Calculated properties

## H-terminated Si(110) (one H per surface Si atom), etch step (*Si)(*SiH)2SiH + HBr(g) → (*Si)(*SiH)2SiBr + H2(g) (HBr replacing H), 1.25 nm² cell
transition-state theory on r²SCAN+rVV10 results
remark: this method missed its lab check on barriers
log10 of the rate of crossing the barrier in s⁻¹ (from the gas at 1 Torr, per free site, 25 °C): -15.3
log10 of the rate of crossing the barrier in s⁻¹ (from the gas at 1 Torr, per free site, 250 °C): -7.3
log10 of the rate of crossing the barrier in s⁻¹ (from the gas at 1 Torr, per free site, 600 °C): -2.9
log10 of the rate constant of crossing the barrier in s⁻¹ (from the adsorbed state, 25 °C): -7.7

## gaseous SnH(OMe)2, name: hydridodimethoxotin
ωB97M-V//ωB97X-D3(BJ) results
Sn 5p share of the orbital emptied by vertical ionization: 37 %
O 2p share of the orbital emptied by vertical ionization: 26 %
Sn 5s share of the orbital emptied by vertical ionization: 20 %
H 1s share of the orbital emptied by vertical ionization: 12 %
share of the orbital emptied by vertical ionization that lies outside the free atoms' occupied shells: 4 %
root-mean-square radius of the orbital emptied by vertical ionization: 1.9 Å

## La,Ge-codoped polar orthorhombic (Pca2_1) ZrO2 with La on 6.25% and Ge on 3.12% of the cation sites and compensating vacancies on 1.56% of the O sites, stress-free, one quasi-random Zr29La2GeO63 cell, lowest unconstrained path found for polarization reversal in 32 formula units
DFT (LDA) results
remark: not checked against measurements; its saddle is one of uniform reversal
switching barrier: 17.8 meV per formula unit

## reactant complex of the gas-phase protolysis MoO2Cl2 + CH3CH(CH3)OH → MoO2(CH3CH(CH3)O)Cl + HCl, singlet
ωB97X-D3(BJ) results
entropy at 298 K and 1 bar relative to the separated reactants: -175.4 J/(mol K)
total Hirshfeld charge on the first reactant's atoms: -0.21 e